## SnZrS3Se in Cm, neutral Se on the S site (SeS) (site 1 of 3), supercell size: 36 atoms, reference: pure elements
r²SCAN+rVV10 results
defect formation energy: 0.3 eV

## BiNiLa in F-43m
r2SCAN meta-GGA results
direction-averaged hole mass m_h (harmonic mean): 0.172 m_0

## CoCuF6 in R-3, Fe substituting for Co, 1 in 4
r²SCAN+rVV10 results
remark: doubtful: the cells may differ in a second way, such as a distortion that only some of them made, so their differences needn't come from the stated change
DOS near E_F (about ±0.4 eV): 0.082 states/eV per atom
spin polarization near E_F: -14.76 %

## Ga2In2S3Se in Cm
r²SCAN+D3(BJ) results
volume: 25 Å3/atom